Q: What does DFT-r2SCAN give for the Mg-Rh-Au-Zn compound MgRhAuZn in Pmmm?
A: The interband imaginary permittivity ε″ at 0.5 eV is 38, the interband imaginary permittivity ε″ at 0.75 eV is 33, the interband imaginary permittivity ε″ at 1 eV is 30, the interband imaginary permittivity ε″ at 1.25 eV is 25, the interband imaginary permittivity ε″ at 1.5 eV is 21 and the interband imaginary permittivity ε″ at 2 eV is 16.

Task: estimate the DFT-r2SCAN result for La2AgGa4Al3 in P-4m2.
Answer: computed band gap 0.00 eV

Task: estimate the r²SCAN+U+rVV10 result for Cl8Cu2KTe in P-1.
Answer: main component Vzz of the EFG tensor at K -2.04 ×10²¹ V/m², η of the EFG at K 0.27, K NQCC (absolute value) 2.97 MHz, highest K NQR frequency 1.50 MHz, main component Vzz of the EFG tensor at Cu -6.75 ×10²¹ V/m² and η of the EFG at Cu 0.37

Q: What does r²SCAN+rVV10 give for barium indium arsenide (Ba3In2As4) in Pnnm?
A: The computed smallest valence-to-conduction band separation at the same k-point is 0.43 eV.

Task: estimate the DFT-r2SCAN result for the La-Pd-Zn compound LaPd3Zn9 in C2/m.
Answer: interband imaginary permittivity ε″ at 3 eV 9.0 and interband imaginary permittivity ε″ at 5 eV 6.2

Q: What does DFT-r2SCAN give for the Sr-Ni-Ga compound SrNi2Ga2 in I4/mmm?
A: The main component Vzz of the EFG tensor at Sr is -4.96 ×10²¹ V/m², the η of the EFG at Sr is 0.00, the Sr NQCC (absolute value) is 36.6 MHz, the highest Sr NQR frequency is 6.10 MHz, the main component Vzz of the EFG tensor at Ni is -0.93 ×10²¹ V/m² and the η of the EFG at Ni is 0.00.

Task: estimate the DFT-r2SCAN result for Ta3V8Pt in R3m.
Answer: Bader partial charge averaged over Ta sites 0.37 e, Bader partial charge averaged over V sites 0.09 e and Bader partial charge averaged over Pt sites -1.84 e

Task: estimate the r²SCAN+rVV10 result for lanthanum gallium telluride (La2Ga2Te) in R-3m.
Answer: CIELAB lightness L* 73, a* 4, CIELAB yellow-blue coordinate b* 8 and chroma C* 9

Task: estimate the r²SCAN+rVV10 result for C12H12ClNO5 in P21.
Answer: Bader partial charge averaged over C sites 0.48 e, Bader partial charge averaged over H sites 0.16 e, Bader partial charge averaged over O sites -1.19 e, Bader partial charge averaged over N sites -1.35 e and Bader partial charge averaged over Cl sites -0.25 e

Q: What does DFT-r2SCAN give for the Sc-Pd-Ga compound ScPd2Ga3 in P6/mmm?
A: The C11 is 195 GPa, the C12 is 84.6 GPa, the C13 is 86.0 GPa, the C33 is 272 GPa and the C44 is 57.1 GPa.

Q: What does r²SCAN+U give for Br2FGaMn in P4/mmm?
A: The formation energy from the elements is -1.41 eV per atom.

Task: estimate the DFT-HSE06 result for potassium thallium zinc fluoride (KTl3Zn2F8) in P-3m1.
Answer: computed band gap 5.20 eV

Task: estimate the DFT-HSE06 result for ReGaGe in I4mm.
Answer: computed smallest valence-to-conduction band separation at the same k-point 0.89 eV, computed fundamental gap including spin–orbit effects 0.29 eV and computed direct gap Eg,dir with spin-orbit coupling included 0.47 eV

Q: What does r²SCAN+U give for silver nickel neptunium oxide (Ag2NiNpO6) in R-3?
A: The ρλ product along the least favorable axis is 94.6 ×10⁻¹⁶ Ω m² and the current spin polarization is 100 %.

Task: estimate the r²SCAN+rVV10 result for yttrium zirconium antimonide (Y3ZrSb4) in P2/c.
Answer: nearest-neighbour Zr–Sb distance 2.97 angstrom and nearest-neighbour Y–Sb distance 3.04 angstrom

Q: What does DFT-HSE06 give for calcium dioxide in C2/c?
A: The computed smallest valence-to-conduction band separation at the same k-point is 5.84 eV and the computed fundamental gap including spin–orbit effects is 5.17 eV.

Q: What does DFT-r2SCAN give for the Sr-In-Ga compound Sr3In7Ga2 in Cmmm?
A: The ρλ product along the least favorable axis is 30.8 ×10⁻¹⁶ Ω m².

Q: What does DFT-r2SCAN give for Cs2NaAu3F12 in R-3?
A: The 5p-projected electron count per Cs site in the occupied bands is 6.0, the Cs 5p-band center vs. VBM (occupied states) is -4.89 eV, the 5d-projected electron count per Au site in the occupied bands is 8.6, the Au 5d-band center vs. VBM (occupied states) is -2.62 eV, the 2p-projected electron count per F site in the occupied bands is 5.6 and the F 2p-band center vs. VBM (occupied states) is -2.61 eV.

Q: What does r²SCAN+rVV10 give for Y6Si2BiTe3 in C2/m?
A: The 4d-projected local density of states at the Fermi level per eV per yttrium atom is 0.34, the 3p-projected local density of states at the Fermi level per eV per silicon atom is 0.066, the 6s-projected local density of states at the Fermi level per eV per bismuth atom is 0.001, the 6p-projected local density of states at the Fermi level per eV per bismuth atom is 0.071, the 5s-projected local density of states at the Fermi level per eV per tellurium atom is 0.001 and the 5p-projected local density of states at the Fermi level per eV per tellurium atom is 0.046.

Q: What does r²SCAN+U shifted to the HSE06 gap give for barium bismuth iron oxide (Ba3BiFe2O8) in P-3m1?
A: The computed absorption threshold measured from the band-gap energy is 0.25 eV, the direct absorption onset at α = 10 μm⁻¹ is 1.90 eV, the α at 589 nm (direct transitions only) is 15 per μm and the ideal solar cell efficiency η (thickness L = 0.5 μm, direct absorption) is 23.6 %.

Task: estimate the r²SCAN+rVV10 result for cesium tantalum sulfide (CsTa2S4) in Pnnm.
Answer: real permittivity ε′ at 633 nm 8.6 and Im(ε) at 633 nm 0.90

Task: estimate the DFT-r2SCAN result for Rh2Cu2Zn3 in R-3m.
Answer: formation energy from the elements -0.25 eV per atom

Q: What does r²SCAN+rVV10 shifted to the HSE06 gap give for PHF2 in P212121?
A: The refractive index in the long-wavelength limit is 1.71, the ε_inf is 2.91, the index of refraction at 589 nm is 1.75, the birefringence Δn at long wavelengths is 0.248, the birefringence (λ = 589 nm) is 0.310 and the Abbe number Vd is 21.

Task: estimate the r²SCAN with spin–orbit coupling result for copper magnesium titanium sulfide (Cu2MgTiS4) in I-42m.
Answer: energy separation of the spin-split valence bands 0.00 meV and spin splitting ΔCB 0.00 meV